We ran r2SCAN+rVV10 on the reaction Si-N + H2S → Si-SH + H-N of one molecule with one Si-N bond in hydrogenated amorphous silicon carbonitride (a-SiCN:H, 39 at.% H, Si36N22C28H54 cell) (at one 1.81 Å bond picked as typical, with the attacked Si bonded to 1 H, 1 N and 2 C, and the leaving N to 3 Si at angles of 109° and 123° to the bond, at the transition state) (remark: the glass is a bond-switching model) and found that its q_Bader(attacked Si) is 2.73 e, its QTAIM charge of the leaving N atom is -2.12 e, its net Bader charge on the reacting molecule's S is -0.44 e and its QTAIM charge of the transferred H atom is 0.36 e.